DFT results

1. C₃H₅F₅O₂S (P2₁/c): r2SCAN+rVV10 average QTAIM atomic volume of C 7.2 Å3, average QTAIM atomic volume of H 4.7 Å3, average QTAIM atomic volume of O 15.8 Å3, average QTAIM atomic volume of S 4.3 Å3, average QTAIM atomic volume of F 13.8 Å3
2. Rb₃AsCl₆ (P2₁/c): r2SCAN+rVV10 volume 31 A^3/atom
3. ZrVFe (Amm2): r2SCAN meta-GGA volume 16 A^3/atom
4. Be₂PN₃ (Cmc2₁): r2SCAN meta-GGA incompressibility 231 GPa
5. Pt4Cu3Sb (I4/mmm): r2SCAN meta-GGA shear modulus G 59.2 GPa, E 162 GPa, Poisson coefficient 0.37, crystallographic density D_x 15.6 g/cc, B 203 GPa, universal elastic anisotropy index 0.62
6. Ca3AuSi2 (P21/c): r2SCAN meta-GGA Ca-3d N(E_F) per eV per Ca atom 0.35, Au-5d N(E_F) per eV per Au atom 0.031, Si-3p N(E_F) per eV per Si atom 0.17
7. Sn₃Ir₂Ti₃ (P6̄2m): r2SCAN meta-GGA interband ε_2 at 3 eV 21, interband ε_2 at 5 eV 10
8. SrAgRb₂Cl₅ (Cmc2₁): HSE06 hybrid DFT calculated band gap 4.6 eV